At the transition-state theory on optB88-vdW//r2SCAN+rVV10 level, the reaction O-H* + MoCl5 → O-MoCl4* + HCl at a full inhibitor layer of butyltrihydroxysilane (bound by Si(nBu)(OH)3 + H* → SiC4H11O2* + H2O; 2.8 per nm²) on amorphous SiO2 with 4.1 OH per nm² (1.45 nm² cell, gas at 10 Pa) (remark: not checked against measurements; one patch of a glass that a learned potential made; the slab has a lower form; with estimated vibrations) shows a log10 of the rate constant of the reaction from the adsorbed state in s⁻¹ (400 °C) of 0.2.

At the transition-state theory on HSE06-D3(BJ)//r2SCAN+rVV10 level, the reaction BuSH → SBu* + H* (by S-H scission; BuSH = butanethiol) on amorphous HfO2 with 6.7 OH per nm² (1.19 nm² cell, gas at 10 Pa) (remark: r2SCAN+rVV10 missed its lab check on sticking probabilities; one patch of a glass that a learned potential made; with estimated vibrations) shows a log10 of the rate constant of the reaction from the adsorbed state in s⁻¹ (250 °C) of 10.4.

At the transition-state theory on ωB97M-V//r2SCAN+rVV10 level, the reaction Mo(CO)6 → Mo(CO)5* + CO at a full inhibitor layer of acetylacetone (enol) (bound by Hacac + NH2* → C5H7O2* + NH3; 3.4 per nm²), less one molecule per cell, on a-Si<sub>3</sub>N<sub>4</sub> with 4.3 NH<sub>2</sub>/nm² and 4.3 NH/nm² (1.16 nm² supercell, gas pressure 10 Pa) (remark: not checked against measurements; from a constrained structure, not a true saddle; its edge-sharing tetrahedra may be unusually reactive; one patch of a glass that a learned potential made; the slab has a lower form; with estimated vibrations) shows a log10 of the rate constant of the reaction from the adsorbed state in s⁻¹ (250 °C) of -5.8.

According to transition-state theory on rev-vdW-DF2//r2SCAN+rVV10, the reaction [C6H15O3Si]* + HfI4 → I* + [C6H15O3Si]HfI3* at a full inhibitor layer of trimethoxy(propyl)silane (bound by Si(nPr)(OMe)3 → SiC6H15O3* + ½ H2; 1.9 per nm²) on Ru(0001) (clean surface) (1.57 nm² supercell, gas pressure 10 Pa) (remark: not checked against measurements; from a constrained structure, not a true saddle; the top may be a constrained point on the way into the layer; with estimated vibrations) has a log10 of the rate constant of the reaction from the adsorbed state in s⁻¹ (250 °C) of 10.8.

According to transition-state theory on rev-vdW-DF2//r2SCAN+rVV10, the reaction OctSH → C8H17S* + H* (OctSH = 1-octanethiol) on W(110) (clean surface) (1.48 nm² supercell, gas pressure 10 Pa) (remark: this method missed its lab check on sticking probabilities; crowded by its periodic images; with estimated vibrations) has a log10 of the rate constant of the reaction from the adsorbed state in s⁻¹ (250 °C) of 9.6.

At the transition-state theory on rev-vdW-DF2//r2SCAN+rVV10 level, the reaction BuCCH → C6H9* + H* (by C-H scission; BuCCH = 1-hexyne) on amorphous Al<sub>2</sub>O<sub>3</sub> with 7.2 OH/nm² (1.11 nm² supercell, gas pressure 10 Pa) (remark: this method missed its lab check on sticking probabilities; a lower path may exist; includes a surface proton's move; one patch of a glass that a learned potential made; the slab has a lower form; with estimated vibrations) shows a log10 of the rate constant of the reaction from the adsorbed state in s⁻¹ (250 °C) of 0.1.

According to transition-state theory on rev-vdW-DF2//r2SCAN+rVV10, the reaction [C4H9S]* + SiH3(NiPr2) → NiPr2* + [C4H9S]SiH3 (SiH3(NiPr2) = (diisopropylamino)silane) at a full inhibitor layer of butanethiol (bound by BuSH → C4H9S* + ½ H2; 5.9 per nm²), less one molecule per cell, on bare Mo(110) (1.54 nm² cell, gas at 10 Pa) (remark: not checked against measurements; from a constrained structure, not a true saddle; with estimated vibrations) has a log10 of the rate constant of the reaction from the adsorbed state in s⁻¹ (250 °C) of -27.2.

At the transition-state theory on optB88-vdW//r2SCAN+rVV10 level, the reaction [C6H5S]* + Ru(EtCp)2 → EtCp* + [C6H5S]Ru(EtCp) (Ru(EtCp)2 = bis(ethylcyclopentadienyl)ruthenium) at a full inhibitor layer of benzenethiol (bound by PhSH → C6H5S* + ½ H2; 5.4 per nm²), less one molecule per cell, on Cu(111) (clean surface) (1.48 nm² supercell, gas pressure 10 Pa) (remark: not checked against measurements; a higher saddle may lie on the way; an inhibitor lifts off the surface, over an unknown barrier; from a constrained structure, not a true saddle; with estimated vibrations) shows a log10 of the rate constant of the reaction from the adsorbed state in s⁻¹ (250 °C) of -15.6.

At the transition-state theory on HSE06-D3(BJ)//r2SCAN+rVV10 level, the reaction O-[C3H9Si]* + Ru(EtCp)2 → O-Ru(EtCp)* + [C3H9Si]EtCp (Ru(EtCp)2 = bis(ethylcyclopentadienyl)ruthenium) at a full inhibitor layer of (dimethylamino)trimethylsilane (bound by SiMe3(NMe2) + H* → SiC3H9* + C2H7N; 3.9 per nm²), less one molecule per cell, on amorphous Ta2O5 with 4.7 OH per nm² (1.27 nm² cell, gas at 10 Pa) (remark: not checked against measurements; a higher saddle may lie on the way; crowded by its periodic images; from a constrained structure, not a true saddle; one patch of a glass that a learned potential made; the slab has a lower form; with estimated vibrations) shows a log10 of the rate constant of the reaction from the adsorbed state in s⁻¹ (250 °C) of -18.7.